Task: estimate the r2SCAN result for rhombohedral Na3 Pu1 Rh3 S8 in R-3m.
Answer: energy above hull 56 meV/atom, cohesive energy 4.18 eV/atom, density 5.02 g/cm³ and formation energy with spin-orbit coupling -1.089 eV/atom

Task: estimate the r²SCAN+rVV10 result for monoclinic In1 Ni1 Te3 Zr1 in P2_1/m.
Answer: mean Bader charge (Ni) -0.05 e, mean Bader charge (In) 0.62 e, mean Bader charge (Zr) 1.68 e and mean Bader charge (Te) -0.75 e

Task: estimate the r²SCAN+rVV10 result for orthorhombic K3 Re1 S4 in Cmc2_1.
Answer: sizes of spin moments (with spin-orbit coupling, Re) 0.84 μB

Q: What does r2SCAN give for cubic Co2 Se4 Zn1 in Fd-3m?
A: The mean Bader charge (Zn) is 0.78 e, the mean Bader charge (Co) is 0.64 e and the mean Bader charge (Se) is -0.51 e.